DFT results

Calculations on V_O point defect at the 180° DW on (010) in o-HfO2 (Pca2_1) (with the tetragonal pattern reversed and the polar layers in register, which is locally Pbca, charge +1, defect at (0.25, 0.75, 0.25) of the non-polar parent's cell, 3-fold O site, one defect per 53 Å² of wall, wall moving with oxygen crossing the cation plane) with r²SCAN+rVV10 (remark: not checked against measurements) yield a domain-wall motion barrier without the defect, for the same wall area of 0.826 eV. Calculations on La in place of Hf paired with a vacancy of O at the head-to-tail 90° domain wall on (011) in polar orthorhombic (Pca21) HfO2 (a twin that exchanges b and c, by the operation (a,c,b), charge +1, defect at (0, 0, 0) and (0.25, -0.25, -0.25) of the non-polar parent's cell, 3-fold O site, one defect per 74 Å² of wall, wall moving with oxygen staying in its cation tetrahedron) with r²SCAN on r²SCAN+rVV10 geometries (remark: not checked against measurements) yield a domain-wall motion barrier without the defect, for the same wall area of 0.064 eV. Calculations on V_O point defect at the 180° DW on (100) in o-Hf0.5Zr0.5O2 (Pca2_1) (with the tetragonal pattern kept and the polar layers in register, cations ordered in planes that alternate along c, charge +2, defect at (0.25, 0.75, 0.25) of the non-polar parent's cell, 3-fold O site, one defect per 51 Å² of wall, wall moving with oxygen staying in its cation tetrahedron) with r²SCAN on r²SCAN+rVV10 geometries (remark: not checked against measurements; depends on the cell's width) yield a domain-wall motion barrier without the defect, for the same wall area of 0.292 eV.